DFT results

Crystal & Symmetry & Method & Result \\
\hline
Pt3GaSi2 & P21/m & r2SCAN meta-GGA & states at the Fermi level per eV per atom of its element (Pt 5d) 0.13; states at the Fermi level per eV per atom of its element (Ga 4s) 0.060; states at the Fermi level per eV per atom of its element (Ga 4p) 0.20; states at the Fermi level per eV per atom of its element (Si 3p) 0.20 \\
intermetallic IrZnIn$_{4}$ & I4/mcm & r2SCAN meta-GGA & states at the Fermi level per eV per atom of its element (Ir 5d) 0.42; states at the Fermi level per eV per atom of its element (Zn 3d) 0.014; states at the Fermi level per eV per atom of its element (In 5s) 0.11; states at the Fermi level per eV per atom of its element (In 5p) 0.33 \\
Zr4CoBi & P21/m & r2SCAN meta-GGA & states at the Fermi level per eV per atom of its element (Zr 4d) 0.91; states at the Fermi level per eV per atom of its element (Co 3d) 0.51; states at the Fermi level per eV per atom of its element (Bi 6s) 0.022; states at the Fermi level per eV per atom of its element (Bi 6p) 0.12 \\
intermetallic LaMgAl$_{4}$ & P6/mmm & r2SCAN meta-GGA & states at the Fermi level per eV per atom of its element (La 5d) 0.61; states at the Fermi level per eV per atom of its element (La 4f) 0.050; states at the Fermi level per eV per atom of its element (Al 3p) 0.27 \\